[ωB97M-V/C-PCM//B3LYP-D4] the aqueous cleavage of the Ge-Ge bond of GeH3-GeH3 (a cluster model of germanium) by water, 3 further explicit waters, in pure water, direct path with no adduct (remark: this method missed its lab check): ΔG(separated reactants → reactant complex) at 25 °C = 33.5 kJ/mol, relative free energy of the post-cleavage intermediate carrying a new group on its center (25 °C, sum of isolated reactants set to zero) = 159.1 kJ/mol, ΔG‡(TS2, H transfer) measured from the separated reactants at 25 °C = 160.8 kJ/mol, relative Gibbs energy of the post-reaction complex (25 °C, separated reactants as zero) = 42.1 kJ/mol
[rev-vdW-DF2] atomic I adsorbed on Al-terminated θ-CuAl2(001) precovered with 10.9 Al per nm², 1.46 nm² cell: shortest I–Al bond length between adsorbate and surface = 2.67 Å
[PBEsol on rescaled r2SCAN geometries] RhAl in Pm-3m, O trapped at a vacancy of Rh (remark: not checked against measurements): base-10 logarithm of the number of vacancies per host atom needed to bind half of the oxygen atoms at 100 °C = -34.2, base-10 logarithm of the number of vacancies per host atom needed to bind half of the oxygen atoms at 400 °C = -19.2, base-10 logarithm of the number of vacancies per host atom needed to bind half of the oxygen atoms at 800 °C = -12.3
[r2SCAN meta-GGA] amorphous Ga2O3, O atom (bonded to 3 Ga; 2.82 Å from the defect) (the lower in shift of 2 such) at an O vacancy (charge 0; the missing O was bonded to 3 Ga; nearest metals Ga at 1.4 Å, Ga at 1.6 Å, Ga at 2.1 Å, Ga at 3.0 Å and Ga at 3.4 Å) (remark: not checked against measurements; a learned potential made the glass; with the core hole its sign may differ): initial-state O 1s binding energy relative to the average for oxygen in the defect-free film = -0.19 eV, initial-state O 1s core-level binding energy shift relative to the same atom in the defect-free structure = -0.09 eV
[PBEsol on HSE06 geometries] gallium nitride, F replacing N, charge +1, spin 1/2, about Cs symmetry, nucleus: Ga with 3 N at 1.95 Å, with the most spin (remark: this charge is never the stable one): C_Q(⁶⁹Ga) = 38.4 MHz, net spin within the atom's Voronoi cell = 0.297 electrons
[transition-state theory on r2SCAN+rVV10] H-terminated Si(100)-(2×1) (one H per dimer atom), etch step (*O)2(*SiH)SiH + HCl(g) → (*O)(*SiH)SiHCl + *OH (HCl breaking the Si-O back bond; O inserted in two of its back bonds), 1.18 nm² cell (remark: this method missed its lab check on barriers): decadic logarithm of the barrier-crossing frequency per vacant site in s⁻¹ from the gas at 1 Torr and 25 °C = -3.8, decadic logarithm of the barrier-crossing frequency per vacant site in s⁻¹ from the gas at 1 Torr and 250 °C = -1.2, decadic logarithm of the barrier-crossing frequency per vacant site in s⁻¹ from the gas at 1 Torr and 600 °C = 0.3, log₁₀ of the surface reaction rate constant k (s⁻¹) from the adsorbed state at 25 °C = 1.5, log₁₀ of the surface reaction rate constant k (s⁻¹) from the adsorbed state at 250 °C = 5.8, log₁₀ of the surface reaction rate constant k (s⁻¹) from the adsorbed state at 600 °C = 8.1
[RPBE on rescaled rev-vdW-DF2 geometries] single B dopant replacing a host atom 4.6 Å under the Mo(100) surface (remark: the same calculation in rev-vdW-DF2 missed its lab check on pure metals): B-on-Mo defect formation energy E_f (chemical potentials: gas-phase BH3 − 3/2 H2 for B, elemental solid for Mo) = 1.47 eV
[r2SCAN meta-GGA] Si4O5N2 on Si(001), Si dangling bond (backed by three Si, a model of the Pb1 centre) with N in place of the Si near the interface, 1.1 Å into the Si from interface 2 (remark: one site in one model; not checked against measurements): passivation reaction energy (negative if exothermic) exchanging atoms with N2 molecules and Si (Fermi level at mid-gap of Si) = -1.59 eV
[rev-vdW-DF2//r2SCAN+rVV10] amorphous Si3N4 with 4.3 NH2 and 4.3 NH per nm², bis(ethylcyclopentadienyl)ruthenium adsorbed on a full inhibitor layer of hexafluoroacetylacetone (enol) (bound by Hhfac + NH2* → C5HO2F6* + NH3; 1.7 per nm²), 1.16 nm² cell (remark: not checked against measurements; one patch of a glass that a learned potential made; the slab has a lower form): E_ads of the molecule (negative = bound) = -0.57 eV
[HSE06 (partly with r2SCAN force constants) + T-matrix and Boltzmann transport] 4H-silicon carbide, Zn replacing Si, 4H polytype, hexagonal (h) Si site, charge -2, no free-carrier scattering, 1e20 defects/cm³, averaged over directions (remark: the same calculation in r2SCAN missed its lab check on dopants that give free carriers; the defect's scattering is probably a little low; from a small supercell, whose images affect the defect strongly): thermal conductivity (lattice part, 200 K) = 370 W/m-K, thermal conductivity (lattice part, 400 K) = 154 W/m-K, thermal conductivity (lattice part, 600 K) = 103 W/m-K
[r2SCAN+rVV10] clean (001) face of TiSi2 in the C54 structure, C atom (in C2H6N; bonded to 3 H and N; one of 2 alike) of reacted Ta(NMe2)5 (split into C8H24N4Ta (on Si and Ti) and C2H6N (on Ti)), coverage 0.64 per nm² (remark: the thin slab distorts; the surface is metastable, as it has a lower form; other products may be lower): d_min(C–H) = 1.09 Å, longest C-H bond distance = 1.10 Å, length of the C–N bond = 1.45 Å, vertical distance above the highest heavy atom of the adsorbate-free surface = 2.8 Å
[ωB97X-D3(BJ)] gaseous Ti(SH)⁻, triplet, anion of: (sulfanyl)titanium: harmonic frequency ω_1 (of 3 modes, lowest first) = 281 cm^-1, harmonic frequency ω_2 (of 3 modes, lowest first) = 412 cm^-1, harmonic frequency ω_3 (of 3 modes, lowest first) = 2695 cm^-1
[DFT (PBEsol)] Al in Fm-3m, interstitial O at the 1/2⟨110⟩ edge dislocation, Burgers vector 1/2⟨110⟩, line along ⟨112⟩, glide plane (111), one defect per 9.8 Å of line: d_NN(O) in the bulk = 1.88 Å, q_Löwdin(O), bulk = -0.74 e
[HSE06-D3(BJ)//r2SCAN+rVV10] Cl-terminated m-HfO2(-111) (9.2 Cl nm⁻²), reaction Hf(CH3CN)2* + 4 Cl* → Hf vacancy + HfCl4(CH3CN)2(g) at a top Hf atom (originally bonded to 4 O and 3 Cl), 1.31 nm² cell (remark: not checked against measurements; a state may be metastable; includes the strain of a crowded layer; may include a rearrangement of the surface): etch product desorption energy = 2.23 eV
[r2SCAN+rVV10//rev-vdW-DF2] the reaction SiH2Cl* → SiH2* + Cl* on Rh(211) (remark: not checked against measurements; a bond is so stretched that an adsorbate may be little more than its pieces; the slab's lower magnetic state isn't used): energy change of the surface reaction, each species adsorbed on its own = -0.72 eV
[HISS] self-trapped hole center in the peroxide configuration (q = +2) in amorphous In-Ga-Zn oxide (3:2:1 cation ratio), on atoms within a few Å of an O site at the top of the valence band, originally bonded to Zn at 1.90 Å, In at 2.08 Å, In at 2.10 Å (remark: a learned potential made the glass; not checked against measurements, and a related check on crystals missed; a single hole may be bound too weakly; one site in one model): effective U of the defect = -0.41 eV